Computed values

1. BaSrGeS4 (P21/m): LDA (remark: doubtful: it includes the strain energy of another functional's geometry) ΔE_f -1.7 eV per atom
2. HgI (P6_3mc), at 0.5 GPa: rev-vdW-DF2 (remark: doubtful) mean density of states in a window of roughly ±0.2 eV centred on E_F 0.428 states/eV per atom, Fermi-surface average of v_F 3.410 10⁵ m/s
3. Na2PtF6 (P-3m1): SCAN ΔE_f -2.3 eV per atom
4. C15 NbCo2 (Fd-3m): HSE06 ΔE_f 0.4 eV per atom; vs measured: formation enthalpy -13.7 kcal/mol (298 K)
5. Pd2Cd (P6_3/mmc): PET-OMat-S (machine-learned potential) lowest optical phonon frequency at Γ (imaginary shown as negative) -46.82 cm-1
6. Cd2Pb3SnS6 (P3m1): PBEsol second-order elastic constant C13 52.25 GPa, second-order elastic constant C33 97.69 GPa, second-order elastic constant C44 38.65 GPa, ν_VRH 0.310, longitudinal wave velocity of the polycrystalline aggregate 3.932 km/s, v_t (polycrystal) 2.064 km/s
7. Pt9AuSn2 (P4/mmm): PET-OMat-S (machine-learned potential) ΔE_f -0.2 eV per atom
8. MgZn3Se2Te2 (Cmm2): HSE06 computed bandgap energy 2.1 eV